DFT results

Calculations on interstitial Ti in β-Si3N4 in P63/m (charge +2, spin 1, about S6 symmetry, nucleus: Si with 4 N at 1.72 to 1.75 Å, 4.54 Å from the atom with the most spin, mean of 6 alike) with r²SCAN on HSE06 geometries yield a net spin on the atom (in its Voronoi cell) of 0.001 electrons.